According to DFT (PBEsol), Sc6Se2S3 in C2/m has a shear modulus of 43 GPa and a modulus of elasticity in tension of 112 GPa.

According to r²SCAN+rVV10, hexagonal MgRh2 in P6_3/mmc, No. 194 has a shear modulus of 59 GPa and a modulus of elasticity in tension of 159 GPa.

According to DFT (r2SCAN), monoclinic ordered Mg0.75Hg0.25O in Cm, No. 8 has a shear modulus of 24 GPa and a modulus of elasticity in tension of 66 GPa.

At the DFT (r2SCAN) level, tetragonal Co9Si2Tb in I4_1/amd, No. 141 shows a shear modulus of 60 GPa and a modulus of elasticity in tension of 160 GPa.

According to DFT (r2SCAN), tetragonal N5ScTi4 in I4/m, No. 87 has a shear modulus of 193 GPa and a modulus of elasticity in tension of 470 GPa.

At the DFT (r2SCAN) level, orthorhombic Pd3Se8Ta2 in Pbam, No. 55 shows a shear modulus of 17 GPa and a modulus of elasticity in tension of 42 GPa.

According to r²SCAN+U, cubic Mn2O7Y2 in Fd-3m, No. 227 has a shear modulus of 121 GPa and a modulus of elasticity in tension of 303 GPa.

According to DFT (r2SCAN), hexagonal GeNi2Zr in P6_3/mmc, No. 194 has a shear modulus of 85 GPa and a modulus of elasticity in tension of 221 GPa.

According to r²SCAN+U, tetragonal Cs3F7Ni2 in I4/mmm, No. 139 has a shear modulus of 23 GPa and a modulus of elasticity in tension of 59 GPa.

At the DFT (r2SCAN) level, monoclinic GeO5Te in P2_1, No. 4 shows a shear modulus of 49 GPa and a modulus of elasticity in tension of 123 GPa.

At the DFT (r2SCAN) level, tetragonal Ag2HgO2 in P4_32_12, No. 96 shows a shear modulus of 14 GPa and a modulus of elasticity in tension of 39 GPa.

According to DFT (r2SCAN), tetragonal KLaNaNbO5 in P4/nmm, No. 129 has a shear modulus of 38 GPa and a modulus of elasticity in tension of 98 GPa.

At the DFT (r2SCAN) level, rhombohedral Ge2Se3 in R-3m, No. 166 shows a shear modulus of 11 GPa and a modulus of elasticity in tension of 28 GPa. In the lab, Ge2Se3 (amorphous) shows a shear modulus of 8.86 GPa (glass, listed for glass transition range).

According to DFT (r2SCAN), hexagonal Ge3Ti4V in P6_322, No. 182 has a shear modulus of 87 GPa and a modulus of elasticity in tension of 217 GPa.

According to DFT (r2SCAN), BiIrSe in P213 has a shear modulus of 76 GPa and a modulus of elasticity in tension of 191 GPa.

At the r²SCAN+rVV10 level, Ca2Bi in I4/mmm shows a shear modulus of 28 GPa and a modulus of elasticity in tension of 66 GPa.